beta-CoSO4, substitutional P on the O site (P_{O}) (3-fold site), 1-in-32 replacement
functional: DFT (PBEsol)
remark: not the ground state
total magnetization of the cell: 21 μ_B
maximum site-projected spin moment: 2.536 μ_B

Ca4 S1 Sb2 (I-42d), substitutional Te on the Sb site (Te_{Sb}), 1-in-8 replacement
functional: SCAN+rVV10
total magnetization of the cell: 0.999 μ_B
maximum site-projected spin moment: 0.055 μ_B

Ca4 Ir1 O6 (R-3c), substitutional Sn on the Ir site (Sn_{Ir}), 1-in-4 replacement
functional: r²SCAN+rVV10
total magnetization of the cell: 3 μ_B
maximum site-projected spin moment: 0.572 μ_B

monoclinic Ga2S3 (Cc), Mn substituting for Ga (site 1 of 2), 1 in 24
functional: GAM
total magnetization of the cell: 4 μ_B
maximum site-projected spin moment: 4.174 μ_B

TlHgInCl6 (P312), neutral Li interstitial, 27-atom cell
functional: DFT (r2SCAN)
remark: doubtful: the moment doesn't fit the electron count, so bands are partly filled on this k-mesh
total magnetization of the cell: 0.751 μ_B
maximum site-projected spin moment: 0.106 μ_B

SiN2 (Pa-3), Bi substituting for Si, 1 in 16
functional: DFT-LDA
remark: doubtful: the moment doesn't fit the electron count, so bands are partly filled on this k-mesh
total magnetization of the cell: 0.804 μ_B
maximum site-projected spin moment: 0.116 μ_B

chalcopyrite AgAlSe2 (I-42d), substitutional Ti on the Al site (Ti_{Al}), 1-in-10 replacement
functional: BEEF-vdW
total magnetization of the cell: 0.999 μ_B
maximum site-projected spin moment: 0.857 μ_B

SiS2-type BeBr2, substitutional Se on the Br site (Se_{Br}), with 25% selenium
functional: DFT-LDA
total magnetization of the cell: 1 μ_B
maximum site-projected spin moment: 0.448 μ_B

I5 Na4 Tl1 (Immm), substitutional Pb on the Na site (Pb_{Na}) (site 1 of 2), 1-in-12 replacement
functional: TASK
total magnetization of the cell: 1 μ_B
maximum site-projected spin moment: 0.230 μ_B

Al1 Mg1 Rh1 Zr1 (F-43m), neutral Rh-on-Mg antisite (Rh_{Mg}), 32-atom supercell
functional: PBEsol+D3(BJ)-ATM
remark: doubtful
total magnetization of the cell: 0.333 μ_B
maximum site-projected spin moment: 0.115 μ_B

O8 Si3 Zn2 (C2/m), neutral Zn monovacancy (V_{Zn}), 26-atom supercell
functional: DFT (r2SCAN)
remark: doubtful
total magnetization of the cell: 2 μ_B

Ga1 S1 (R-3m), substitutional vanadium on the S site, with 25% vanadium
functional: optPBE-vdW
remark: doubtful: the cell isn't fully relaxed
total magnetization of the cell: 1.625 μ_B
maximum site-projected spin moment: 1.496 μ_B

CaSeO3 (P21/c), P substituting for O (site 2 of 3), 1 in 24
functional: DFT (r2SCAN)
total magnetization of the cell: 1 μ_B
maximum site-projected spin moment: 0.402 μ_B

Al4 B3 Ga1 P8 (Cm), neutral P monovacancy (V_{P}) (site 5 of 6), 32-atom supercell
functional: DFT (PBEsol)
remark: doubtful
total magnetization of the cell: 0.157 μ_B
maximum site-projected spin moment: 0.033 μ_B

LiBr (P42/mnm), Te substituting for Br, 1 in 16
functional: DFT (PBEsol)
total magnetization of the cell: 0.998 μ_B
maximum site-projected spin moment: 0.426 μ_B

H5 Pt1 Rb3 (P4/mbm), substitutional Ga on the Pt site (Ga_{Pt}), 1-in-4 replacement
functional: DFT (r2SCAN)
total magnetization of the cell: 1 μ_B
maximum site-projected spin moment: 0.036 μ_B

Al1 F5 Mn1 (Cmcm), substitutional Fe on the Mn site (Fe_{Mn}), 1-in-6 replacement
functional: DFT (r2SCAN)
total magnetization of the cell: 29 μ_B
maximum site-projected spin moment: 4.372 μ_B

MgCrP2O7 (C2), neutral O vacancy (site 4 of 4), 33-atom cell
functional: DFT (r2SCAN)
total magnetization of the cell: 12 μ_B
maximum site-projected spin moment: 3.359 μ_B

Cr1 Nb1 O6 Sr2 (C2/m), substitutional N on the O site (N_{O}) (5-fold site), 1-in-18 replacement
functional: r²SCAN+rVV10
remark: not the ground state
total magnetization of the cell: 8 μ_B
maximum site-projected spin moment: 2.430 μ_B

WMo2Se2Te4 (P3m1), P substituting for Te (site 2 of 4), 1 in 28
functional: DFT-LDA
total magnetization of the cell: 0.999 μ_B
maximum site-projected spin moment: 0.131 μ_B

LaMnO3 (Pnma), Cd substituting for Mn, 1 in 8
functional: r²SCAN+rVV10
total magnetization of the cell: 27 μ_B
maximum site-projected spin moment: 3.802 μ_B

Ni3V2O8 (Cmce), Zr substituting for V, 1 in 4
functional: DFT-LDA
total magnetization of the cell: 11 μ_B
maximum site-projected spin moment: 1.438 μ_B

NaTlO (Pmmn), Mn substituting for Tl, 1 in 8
functional: DFT-LDA
remark: doubtful: the moment doesn't fit the electron count, so bands are partly filled on this k-mesh
total magnetization of the cell: 4.686 μ_B
maximum site-projected spin moment: 4.447 μ_B

Al1 In3 N4 (Pm), neutral In monovacancy (V_{In}) (site 6 of 6), 32-atom supercell
functional: DFT (PBEsol)
remark: doubtful: the moment doesn't fit the electron count, so bands are partly filled on this k-mesh
total magnetization of the cell: 2.878 μ_B
maximum site-projected spin moment: 0.546 μ_B

Cu1 O8 P2 Sr2 (C2/m), neutral O monovacancy (V_{O}) (site 1 of 3), 26-atom supercell
functional: r²SCAN+D3(BJ)
remark: not the ground state
total magnetization of the cell: 2 μ_B
maximum site-projected spin moment: 0.642 μ_B

ScZn2SbO6 (R3), neutral Sb vacancy, 40-atom cell
functional: BLYP
total magnetization of the cell: 5.001 μ_B
maximum site-projected spin moment: 0.585 μ_B

ScInGa2N4 (C2/m), neutral Ga vacancy, 32-atom cell
functional: DFT-LDA
remark: doubtful: the moment doesn't fit the electron count, so bands are partly filled on this k-mesh
total magnetization of the cell: 1.611 μ_B
maximum site-projected spin moment: 0.246 μ_B

Cs1 Li1 O4 Se1 (F-43m), neutral Se monovacancy (V_{Se}), 56-atom supercell
functional: DFT (PBEsol)
remark: doubtful: the cell's symmetry or starting geometry may have kept it from a lower structure
total magnetization of the cell: 6 μ_B
maximum site-projected spin moment: 1.370 μ_B

pseudobrookite MgTi2O5, substitutional In on the Mg site (In_{Mg}), 1-in-6 replacement
functional: HLE16
total magnetization of the cell: 1 μ_B
maximum site-projected spin moment: 0.136 μ_B

F4 Zr1 (I41/amd), substitutional Bi on the Zr site (Bi_{Zr}), 1-in-8 replacement
functional: r²SCAN+D3(BJ)
total magnetization of the cell: 1 μ_B
maximum site-projected spin moment: 0.203 μ_B

Rb5AgO2Te (P4/mmm), neutral Ag vacancy, 36-atom cell
functional: r²SCAN+D3(BJ)-ATM
total magnetization of the cell: 1 μ_B
maximum site-projected spin moment: 0.535 μ_B

CuAu-type CuInS2, substitutional Ge on the In site (Ge_{In}), 1-in-8 replacement
functional: DFT-LDA
remark: doubtful
total magnetization of the cell: 0.466 μ_B
maximum site-projected spin moment: 0.068 μ_B